Formula  Space group  Case  Theory  Result
wolframite-type nickel(II) molybdate  -  -  r2SCAN+U  calculated Kane energy of the transition across the least direct gap 0.36 eV; calculated height of the onset of absorption above the band gap 0.11 eV; birefringence at 589 nm 0.304; refractive index at 589 nm 2.87
CuNpTe2  P21/c  -  DFT-r2SCAN  calculated Kane energy of the transition across the least direct gap 2.19 eV
La3Sc2Ga3O12  Ia-3d  -  DFT-r2SCAN  calculated Kane energy of the transition across the least direct gap 1.90 eV
GaLaOS2  Pbcm  gap: G0W0, wavelength: 589, thickness: 500  DFT-r2SCAN  calculated Kane energy of the transition across the least direct gap 0.33 eV
AgAlTe2  I-42d  -  DFT-r2SCAN  calculated Kane energy of the transition across the least direct gap 3.46 eV
NaAs  P2_12_12_1  -  DFT-r2SCAN  calculated Kane energy of the transition across the least direct gap 1.01 eV
trizinc diarsenate  P2_1/c  gap: HSE06, wavelength: 589, thickness: 500  DFT-r2SCAN  calculated Kane energy of the transition across the least direct gap 0.00 eV
Sb2SeS2  Pnma  -  DFT-r2SCAN  calculated Kane energy of the transition across the least direct gap 2.12 eV
W2Y2O7  C2/m  -  r2SCAN+U  calculated Kane energy of the transition across the least direct gap 0.15 eV; calculated height of the onset of absorption above the band gap 0.09 eV; birefringence at 589 nm 0.464; refractive index at 589 nm 2.37
MnPdTeO6  P-31c  gap: HSE06, wavelength: 589, thickness: 200  r2SCAN+U  calculated Kane energy of the transition across the least direct gap 0.14 eV
RbAs  P2_12_12_1  -  DFT-r2SCAN  calculated Kane energy of the transition across the least direct gap 0.81 eV
Ag2BaSiS4  I222  gap: HSE06, wavelength: 589, thickness: 500  r2SCAN+rVV10  calculated Kane energy of the transition across the least direct gap 0.06 eV
ordered Sc0.25Al0.75N  I-42m  -  DFT-r2SCAN  calculated Kane energy of the transition across the least direct gap 0.20 eV
rhombohedral indium(II) selenide  -  -  DFT-r2SCAN  calculated Kane energy of the transition across the least direct gap 3.05 eV
ZnHgMg2Se4  I-42m  -  r2SCAN+rVV10  calculated Kane energy of the transition across the least direct gap 6.62 eV
CaSi2O5  Pbam  -  DFT-r2SCAN  calculated Kane energy of the transition across the least direct gap 0.00 eV